[PBEsol] V2SbTe (space group No. 187) (remark: not the ground state): electronic DOS in a window of about ±0.2 eV centered on the Fermi energy = 0.775 states/eV per atom, average band velocity magnitude at EF = 2.470 10⁵ m/s, spin polarisation of the electronic states near the Fermi level = 39.55 %, largest local spin magnetic moment μ_spin = 1.494 Bohr magnetons
[MACE-MPA-0 (machine-learned potential)] yttrium scandium nitride (Y2Sc3N5) (space group No. 12), uniaxial [100] strain of -0.8%: strain energy = 0.947 meV per atom, σ (uniaxial, tension positive) = -2.923 GPa
[PBE] Ti2SiO6 (space group No. 5), uniaxial [001] strain of -3%: average volume per atom = 16.5 Å3/atom
[MACE-MPA-0 (machine-learned potential)] palladium antimonide (PdSb) (space group No. 194), B4-type starting model: average volume per atom = 24.9 Å3/atom